First-principles data

Task: estimate the DFT-r2SCAN result for Hf4Rh7Ge6 (space group Im-3m).
Answer: computed E_g 0.00 eV

Q: What does DFT-r2SCAN give for Pd4Pt7In (space group P-1)?
A: The electric field gradient V_zz at In is 2.77 ×10²¹ V/m², the electric field gradient asymmetry η at the indium nucleus is 0.45, the unsigned quadrupole coupling constant (QCC) of In is 51.8 MHz and the highest-frequency In NQR line is 8.49 MHz.

Q: What does DFT-r2SCAN give for FrPaB2O6 (space group Pmn21)?
A: The avg. Bader charge (Fr) is 0.92 e, the avg. Bader charge (Pa) is 3.08 e, the avg. Bader charge (B) is 2.42 e and the avg. Bader charge (O) is -1.47 e.

Q: What does DFT-r2SCAN give for Y2Ni4GaSn3 (space group P-4m2)?
A: The shortest Ni–Sn bond length is 2.46 Å, the shortest Ni–Ga bond length is 2.48 Å and the shortest Y–Sn bond length is 3.23 Å.

Task: estimate the r²SCAN+rVV10 result for Tl3SeF (space group P21/m).
Answer: avg. Bader charge (Tl) 0.57 e, avg. Bader charge (Se) -0.89 e and avg. Bader charge (F) -0.80 e

Task: estimate the r²SCAN + SOC result for Se (space group Cc).
Answer: VB spin splitting 100 meV, k-linear spin-splitting coefficient of the valence band 0.63 eV Å and conduction-band spin splitting Δ_c 28 meV

Task: estimate the r²SCAN+U result for Mg4Mo3O12 (space group Pnma).
Answer: 4d orbital population per Mo atom (occupied states) 3.5, barycentre of the filled part of the Mo 4d band referenced to the valence band edge E_v -5.80 eV, 2p orbital population per O atom (occupied states) 5.0 and barycentre of the filled part of the O 2p band referenced to the valence band edge E_v -4.54 eV

Task: estimate the DFT-r2SCAN result for Ca2Au3 (space group Immm).
Answer: 5d orbital population per Au atom (occupied states) 9.8 and band center ε_5d − E_F of occupied Au states -4.66 eV

Task: estimate the DFT-r2SCAN result for Ta4Pt2C (space group Fd-3m).
Answer: Drude plasma frequency 1.75 eV, RMS Fermi velocity 1.67 ×10⁵ m/s and ρ·λ 29.6 ×10⁻¹⁶ Ω m²

Task: estimate the DFT-r2SCAN result for Hf4FeAl (space group P4/mcc).
Answer: average volume of hafnium atoms by Bader partitioning 18.6 Å^3, average volume of iron atoms by Bader partitioning 19.9 Å^3 and average volume of aluminum atoms by Bader partitioning 22.5 Å^3

Q: What does DFT-r2SCAN give for TaNb14Zn (space group P4/mmm)?
A: The maximum ρλ over the transport axes is 7.73 ×10⁻¹⁶ Ω m².

Task: estimate the DFT-HSE06 result for Ba2TeSe4 (space group P21/m).
Answer: computed E_g 1.50 eV